Q: What does r2SCAN meta-GGA give for KNaMnF₆ in No. 150?
A: The maximum local spin moment is 2.830 μB.

Task: estimate the DFT (PBE) result for Y₅Co₂In₄ in No. 55.
Answer: maximum local spin moment 0.000 μB